DFT results

Calculations on CuFeCoSnGe (space group #51) with PBEsol+SOC yield a near-Fermi-level density of states (DOS, window half-width ≈ 0.4 eV) of 0.729 states/eV per atom, a largest atomic spin magnetic moment of 1.387 μB and a largest absolute orbital contribution to an atom's magnetic moment of 0.059 μB.
With PBEsol, we obtain for La8Ge5Bi (space group I-4) a near-Fermi-level density of states (DOS, window half-width ≈ 0.4 eV) of 0.646 states/eV per atom.
Calculations on Zr substituting for Al (6-fold site) in delta-Al3Ni2 (space group #164) (1 out of 18) with mBEEF yield a near-Fermi-level density of states (DOS, window half-width ≈ 0.4 eV) of 0.299 states/eV per atom.
With HSE06, we obtain for W substituting for Mo in molybdenum bismuth selenide Mo6BiSe8 (space group #148) (1 out of 12) (remark: doubtful: the cells may differ in a second way, such as a distortion that only some of them made, so their differences needn't come from the stated change) a near-Fermi-level density of states (DOS, window half-width ≈ 0.4 eV) of 0.259 states/eV per atom.
Calculations on neutral La on the Zn site in intermetallic La3Zn2Ga (space group #65) (24 atoms/cell) with PBEsol yield a near-Fermi-level density of states (DOS, window half-width ≈ 0.4 eV) of 0.934 states/eV per atom.
With PBEsol, we obtain for Ta substituting for Ni in rhombohedral nickel carbide (x_Ta = 16.7%) (remark: doubtful: the average over energy may be far from the value at the Fermi level itself, and can even change the other way) a near-Fermi-level density of states (DOS, window half-width ≈ 0.4 eV) of 0.574 states/eV per atom.
With r²SCAN, we obtain for intermetallic Ag9Cu (space group #47) a near-Fermi-level density of states (DOS, window half-width ≈ 0.4 eV) of 0.251 states/eV per atom.
With PBEsol, we obtain for Zn substituting for Sn in intermetallic Ca3PtGa3Sn2 (space group #157) (1 out of 6) a near-Fermi-level density of states (DOS, window half-width ≈ 0.4 eV) of 0.401 states/eV per atom.
Calculations on a sheet of GdTe3 with HSE06 yield a near-Fermi-level density of states (DOS, window half-width ≈ 0.4 eV) of 0.180 states/eV per atom and a largest atomic spin magnetic moment of 7.091 μB.
Calculations on Fe substituting for Al in Nb4AlC3 (space group P63/mmc) (25% Fe) with r2SCAN+rVV10 yield a near-Fermi-level density of states (DOS, window half-width ≈ 0.4 eV) of 0.359 states/eV per atom, a spin polarization ratio near the Fermi energy of -3.93 %, a net spin magnetization integrated over the cell of 2.673 μB and a largest atomic spin magnetic moment of 2.958 μB.
With optB88-vdW, we obtain for a neutral Sn vacancy defect (site 2 of 6) in Sn6GeSi5 (space group #6) (24 atoms/cell) a near-Fermi-level density of states (DOS, window half-width ≈ 0.4 eV) of 0.227 states/eV per atom.
Calculations on Zn substituting for Ga in LaPt4CuGa2 (space group R-3m) (1 in 8) with HISS yield a near-Fermi-level density of states (DOS, window half-width ≈ 0.4 eV) of 0.326 states/eV per atom.